When La8CoRh2 (space group C2/m) is calculated with r2SCAN meta-GGA, the theoretical energy gap is 0.00 eV.
When KScHBP2O9 (space group P-1) is calculated with HSE06 hybrid DFT, the theoretical energy gap is 7.11 eV.